Compound & Space group & System & Method & Result \\
\hline
ZrSiC$_2$ & P6$_3$mc & biaxially strained by -2.25% in the (0001) plane & HSE06 & out-of-plane strain ε$_⊥$ for the (0001) orientation 1.131 % \\
CdSiN$_2$ & I$\bar{4}$2d & - & HSE06 & theoretical VBM–CBM gap 3.0 eV \\
SiCN2 & Pmn21 & +3% biaxial strain in the (001) plane, other dimensions held & PBEsol+D3(BJ) & direction-averaged optical dielectric constant 5.706; static refractive index n(0) averaged over directions 2.389 \\
CsTiO6Cl & P312 & - & HSE06 & theoretical lowest direct band-gap energy E$_{dir}$ 3.032 eV \\
V$_2$NP & P6$_3$/mmc & - & MS-PBEl & heat of formation -0.8 eV per atom \\
AlK$_2$H$_5$ & P4/mmm & - & PBEsol & heat of formation -0.3 eV per atom \\
HfSrO$_3$ & Cmcm & biaxially strained by +2% in the (001) plane & HSE06+BSE & exciton binding energy (lowest direct state) 0.578 eV; n(589 nm) with excitonic effects 2.112 \\
MoW$_4$Ta & Cmm2 & - & r2SCAN & unit cell dimension a 3.181 Å; b lattice parameter 4.515 Å; cell length c 13.49 Å; theoretical density 17.35 g/cc; average nearest-neighbor distance 2.732 Å \\